DFT results

Rh(111) (clean surface), ordered monolayer of the phosphonic acid C8H19O3P (R-PO(OH)2 → RPO3H* + ½ H2, R = octyl), 3.22 molecules per nm², 1 per cell by BEEF-vdW on rev-vdW-DF2 geometries (remark: not checked against measurements) → ΔE_rxn per molecule (vs uncoated surface + gas, negative if favourable) -1.55 eV, substrate work function before coating 5.37 eV
single W adatom on 3% biaxially tensile-strained Pt(111) by PBEsol (remark: the adatom is metastable, as it's lower once it enters or rearranges the surface) → minimum adatom–Pt distance in the ground-state adsorption geometry 2.32 Å, height above the topmost atom of the clean surface at the most stable adsorption site 1.41 Å, QTAIM (Bader) charge at the minimum-energy site 1.06 e, adatom local spin magnetic moment, magnitude, by Hirshfeld analysis at the energetically most favourable site 0.00 μ_B
V_O+Cl near the interface of the HfO2/SiO2/Si(001) stack, 0.1 Å into the amorphous SiO2 from interface 1, the upper (001) face of Si against SiO2 by HSE06 (remark: one site in one model; the passivant doesn't stay bonded at the defect; its rebonding leaves an atom further out short of a bond; not checked against measurements) → energy required to remove the Cl atom to a free neutral atom at fixed defect charge 0 1.81 eV
monoclinic hafnium(IV) oxide, Ca_Hf-V_O, in its lowest form at each charge by DD-r²SCAN (remark: not checked against measurements) → defect relaxation volume in charge state -2 at EF = E_VBM 7.6 Å3, relaxation volume at charge -2, Fermi level at the bottom of the conduction band 5.1 Å3, formation energy shift per percent of tensile biaxial (001) strain, q = -2, at EF = EV -173 meV/%, strain sensitivity of the charged-state formation energy at the VBM, q = -2, uniaxial tensile stress along [100], signed per unit tensile strain -119 meV/%